Simulation summary

| compound | system | method | remark | result |
|---|---|---|---|---|
| clean W(110) | reaction HfCp2Cl2 → C10H9Cl2Hf* + H* (by C-H scission; HfCp2Cl2 = dichlorobis(cyclopentadienyl)hafnium) at a full inhibitor layer of acetic acid (bound by AcOH → C2H3O2* + ½ H2; 7.4 per nm²), surface cell area 1.48 nm² | rev-vdW-DF2//r2SCAN+rVV10 | not checked against measurements; from a constrained structure, not a true saddle; the inhibitors move aside, over an unknown barrier | ETS − E(separated reactants) 5.99 eV; activation barrier from the adsorbed state 6.45 eV; shift of the transition-state energy by the inhibitor, inhibited less uninhibited surface, each at its best site 7.87 eV |
| hydrogenated amorphous silicon carbonitride (a-SiCN:H, 39 at.% H, Si36N22C28H54 cell) | reaction Si-N + H2S → Si-SH + H-N of one molecule with one Si-N bond, arithmetic mean across 3 typical bonds | rev-vdW-DF2 on r2SCAN+rVV10 geometries | barely checked against measurements; the glass is a bond-switching model; probably about 0.2 eV too low, to judge by coupled cluster on molecules; many such bonds gave no path; at some sites the attacked bond doesn't fully break; at some sites it includes a lasting rearrangement of the glass | E(TS) − E(free molecule) − E(empty glass) 1.53 eV |
| TiN(111) terminated by a full O overlayer where the next N plane would sit, with one H per three O | reaction O-H* + MoCl5 → O-MoCl4* + HCl at a full inhibitor layer of trimethoxy(propyl)silane (bound by Si(nPr)(OMe)3 + H* → SiC5H13O2* + CH4O; 1.8 per nm²), surface cell area 1.62 nm² | rev-vdW-DF2//r2SCAN+rVV10 | not checked against measurements; from a constrained structure, not a true saddle | ETS − E(separated reactants) -0.49 eV; shift of the transition-state energy by the inhibitor, inhibited less uninhibited surface, each at its best site 0.27 eV |
| amorphous SiO2 surface bearing 4.1 OH groups per nm² | reaction [C2HN3]H* + RuO4 → [C2HN3]ORuO2(OH)* at a full inhibitor layer of 1,2,4-triazole (bound by triazole + OH* → C2H2N3* + H2O; 3.4 per nm²), surface cell area 1.45 nm² | HSE06-D3(BJ)//r2SCAN+rVV10 | not checked against measurements; one patch of a glass that a learned potential made; the slab has a lower form | ETS − E(separated reactants) 0.64 eV; activation barrier from the adsorbed state 1.15 eV; final-state energy with products adsorbed, relative to reactants at infinite separation -2.39 eV |
| a-Si3N4 with an areal density of 4.3 per nm² for NH2 and 4.3 per nm² for NH | reaction [CHO2]* + MoCl5 → Cl* + [CHO2]MoCl4 at a full inhibitor layer of HCOOH (bound by HCOOH + NH2* → CHO2* + NH3; 4.3 per nm²), surface cell area 1.16 nm² | optB88-vdW//r2SCAN+rVV10 | not checked against measurements; its edge-sharing tetrahedra may be unusually reactive; one patch of a glass that a learned potential made; the slab has a lower form | ETS − E(separated reactants) 1.03 eV; activation barrier from the adsorbed state 2.17 eV; final-state energy with products adsorbed, relative to reactants at infinite separation -0.78 eV; energy of the separated products relative to the separated reactants 0.41 eV |
| clean Ru(0001) | reaction Hf(OtBu)4 → Hf(OtBu)3* + OtBu* (Hf(OtBu)4 = tetrakis(tert-butoxo)hafnium) at a full inhibitor layer of (dimethylamino)trimethylsilane (bound by SiMe3(NMe2) → SiC5H14N* + ½ H2; 1.9 per nm²), surface cell area 1.57 nm² | rev-vdW-DF2//r2SCAN+rVV10 | not checked against measurements; from a constrained structure, not a true saddle; the inhibitors move aside, over an unknown barrier | ETS − E(separated reactants) 2.75 eV; activation barrier from the adsorbed state 2.87 eV; shift of the transition-state energy by the inhibitor, inhibited less uninhibited surface, each at its best site 4.41 eV |
| amorphous Al2O3 surface bearing 7.2 OH groups per nm² | reaction [C6H6N]* + MoCl5 → Cl* + [C6H6N]MoCl4 at a full inhibitor layer of aniline (bound by aniline + OH* → C6H6N* + H2O; 4.5 per nm²), surface cell area 1.11 nm² | rev-vdW-DF2//r2SCAN+rVV10 | not checked against measurements; a higher saddle may lie on the way; from a constrained structure, not a true saddle; one patch of a glass that a learned potential made; the constraint may raise the top; the slab has a lower form | ETS − E(separated reactants) 2.18 eV; activation barrier from the adsorbed state 2.74 eV |
| amorphous HfO2 with 6.7 OH per nm² | reaction O-H* + HfI4 → O-HfI3* + HI at a full inhibitor layer of bis(dimethylamino)dimethylsilane (bound by SiMe2(NMe2)2 + H* → SiC4H12N* + C2H7N; 1.7 per nm²), less one molecule per cell,, 1.19 nm² cell | optB88-vdW//r2SCAN+rVV10 | not checked against measurements; from a constrained structure, not a true saddle; one patch of a glass that a learned potential made; the top may be a constrained point on the way into the layer | ETS − E(separated reactants) -1.08 eV; shift of the transition-state energy by the inhibitor, inhibited less uninhibited surface, each at its best site 0.89 eV |
| clean Mo(110) | reaction [C4H9S]* + MoCl5 → Cl* + [C4H9S]MoCl4* at a full inhibitor layer of butanethiol (bound by BuSH → C4H9S* + ½ H2; 5.9 per nm²), surface cell area 1.54 nm² | optB88-vdW//r2SCAN+rVV10 | not checked against measurements; from a constrained structure, not a true saddle; the top may be a constrained point on the way into the layer | ETS − E(separated reactants) 1.51 eV |